Compound; System; Method; Remark; Effective barrier (largest energy rise from an earlier to a later state along the pathway, including desorption) [eV]
a-SiO2 (1.4 free OH nm⁻²); etch step (*O)3Si(OH) + HF(g) + NH3(g) → (*O)2SiF(OH) + *OH + NH3(g) (HF breaking the Si-O back bond, with NH3 as the proton's relay), scission of the 1.66 Å bond at the Si with starting Si-O bonds of 1.62, 1.63, 1.65 and 1.66 Å, in-plane cell area 1.45 nm²; rev-vdW-DF2//r²SCAN+rVV10; "r2SCAN+rVV10 missed its lab check on barriers; a higher saddle may lie on the way; one patch of a glass that a learned potential made; one site of one small amorphous model; other bonds change too; the saddle covers only a later part of the step; the saddle may be that of another motion; the surface is metastable, as it has a lower form"; 0.79